Simulation summary

We ran ωB97M-V//ωB97X-D3(BJ) on gaseous Ru(CO)(tBu-dad) (name: carbonyl(1,4-di-tert-butyl-1,4-diazabutadiene)ruthenium) (remark: a ground state's spin is unsure) and found that its S–T gap E_triplet − E_singlet (without ZPVE) is 0.08 eV.